Task: estimate the r2SCAN result for rhombohedral intermetallic CaNi2Sn (R-3m).
Answer: nickel 3d occupation number per atom 9.0, mean energy of the filled nickel 3d states measured from the Fermi level -1.67 eV, tin 5s occupation number per atom 1.5, mean energy of the filled tin 5s states measured from the Fermi level -8.25 eV, tin 5p occupation number per atom 3.5 and mean energy of the filled tin 5p states measured from the Fermi level -3.19 eV

Q: What does r²SCAN+U give for trigonal CrPaZrO6 (chromium protactinium zirconium oxide) (P-31c)?
A: The zirconium 4d occupation number per atom is 1.7, the centre of gravity of the occupied Zr 4d states with respect to the top of the valence band is -3.48 eV, the oxygen 2p occupation number per atom is 4.8 and the centre of gravity of the occupied O 2p states with respect to the top of the valence band is -2.66 eV.

Task: estimate the r²SCAN+U+rVV10 result for YFe2I8 (C2/m).
Answer: yttrium 4d occupation number per atom 1.8, iron 3d occupation number per atom 6.2, centre of gravity of the occupied Fe 3d states with respect to the top of the valence band -5.49 eV, iodine 5p occupation number per atom 5.3 and centre of gravity of the occupied I 5p states with respect to the top of the valence band -1.90 eV

Task: estimate the r2SCAN result for tetragonal BiInNbO6 (bismuth indium niobium oxide) (P42nm).
Answer: indium 5p occupation number per atom 0.7, mean energy of the filled indium 5p states measured from the Fermi level -4.31 eV, niobium 4d occupation number per atom 2.5, mean energy of the filled niobium 4d states measured from the Fermi level -4.41 eV, oxygen 2p occupation number per atom 4.9 and mean energy of the filled oxygen 2p states measured from the Fermi level -3.17 eV

Task: estimate the r2SCAN result for V2WMo2 (C2/m).
Answer: vanadium 3d occupation number per atom 3.9, mean energy of the filled vanadium 3d states measured from the Fermi level -1.66 eV, tungsten 5d occupation number per atom 5.0, mean energy of the filled tungsten 5d states measured from the Fermi level -2.57 eV, molybdenum 4d occupation number per atom 5.3 and mean energy of the filled molybdenum 4d states measured from the Fermi level -2.40 eV

Q: What does r2SCAN give for orthorhombic intermetallic BaNiSn (Pnma)?
A: The tin 5p occupation number per atom is 3.6 and the mean energy of the filled tin 5p states measured from the Fermi level is -2.10 eV.

Task: estimate the r2SCAN result for tetragonal BYNO (I4/m).
Answer: barium 5p occupation number per atom 5.9, centre of gravity of the occupied Ba 5p states with respect to the top of the valence band -10.62 eV, yttrium 4d occupation number per atom 1.3, centre of gravity of the occupied Y 4d states with respect to the top of the valence band -2.27 eV, niobium 4d occupation number per atom 2.6 and centre of gravity of the occupied Nb 4d states with respect to the top of the valence band -3.12 eV

Q: What does r2SCAN give for monoclinic Zr8Bi2S (zirconium bismuth sulfide) (C2/m)?
A: The zirconium 4d occupation number per atom is 3.1, the mean energy of the filled zirconium 4d states measured from the Fermi level is -1.51 eV, the bismuth 6s occupation number per atom is 1.6, the mean energy of the filled bismuth 6s states measured from the Fermi level is -11.77 eV, the bismuth 6p occupation number per atom is 3.6 and the mean energy of the filled bismuth 6p states measured from the Fermi level is -3.48 eV.

Task: estimate the r2SCAN result for triclinic intermetallic Au9InSn2 (P-1).
Answer: gold 5d occupation number per atom 9.7, mean energy of the filled gold 5d states measured from the Fermi level -4.55 eV, indium 5s occupation number per atom 1.3, mean energy of the filled indium 5s states measured from the Fermi level -6.17 eV, indium 5p occupation number per atom 2.3 and mean energy of the filled indium 5p states measured from the Fermi level -4.25 eV

Task: estimate the r2SCAN result for hexagonal Y12Fe5C15 (yttrium iron carbide) (P-62m).
Answer: yttrium 4d occupation number per atom 1.9, mean energy of the filled yttrium 4d states measured from the Fermi level -3.19 eV, iron 3d occupation number per atom 6.6, mean energy of the filled iron 3d states measured from the Fermi level -2.95 eV, carbon 2p occupation number per atom 3.3 and mean energy of the filled carbon 2p states measured from the Fermi level -3.66 eV

Q: What does r2SCAN give for monoclinic KTl2ReF8 (potassium thallium rhenium fluoride) (P2/m)?
A: The rhenium 5d occupation number per atom is 4.0, the centre of gravity of the occupied Re 5d states with respect to the top of the valence band is -4.99 eV, the fluorine 2p occupation number per atom is 5.6 and the centre of gravity of the occupied F 2p states with respect to the top of the valence band is -4.53 eV.

Q: What does r2SCAN give for Ti4C2SbAs (P-6m2)?
A: The titanium 3d occupation number per atom is 2.9, the mean energy of the filled titanium 3d states measured from the Fermi level is -2.62 eV, the carbon 2p occupation number per atom is 3.4, the mean energy of the filled carbon 2p states measured from the Fermi level is -3.52 eV, the antimony 5s occupation number per atom is 1.6 and the mean energy of the filled antimony 5s states measured from the Fermi level is -10.25 eV.

Q: What does r2SCAN give for Hf6NiTe2 (P-62m)?
A: The tellurium 5p occupation number per atom is 4.1 and the mean energy of the filled tellurium 5p states measured from the Fermi level is -5.56 eV.

Q: What does r2SCAN give for tetragonal La7Co4InGe12 (lanthanum cobalt indium germanide) (P4/m)?
A: The germanium 4p occupation number per atom is 2.7 and the mean energy of the filled germanium 4p states measured from the Fermi level is -2.65 eV.

Task: estimate the r2SCAN result for rhabdophane-type neodymium phosphate.
Answer: neodymium 5d occupation number per atom 1.1, centre of gravity of the occupied Nd 5d states with respect to the top of the valence band -3.02 eV, phosphorus 3p occupation number per atom 1.0, centre of gravity of the occupied P 3p states with respect to the top of the valence band -4.71 eV, oxygen 2p occupation number per atom 5.0 and centre of gravity of the occupied O 2p states with respect to the top of the valence band -2.39 eV

Q: What does r2SCAN give for CoInSn (F-43m)?
A: The cobalt 3d occupation number per atom is 8.1, the mean energy of the filled cobalt 3d states measured from the Fermi level is -1.38 eV, the indium 5s occupation number per atom is 1.2, the mean energy of the filled indium 5s states measured from the Fermi level is -5.84 eV, the indium 5p occupation number per atom is 2.0 and the mean energy of the filled indium 5p states measured from the Fermi level is -3.83 eV.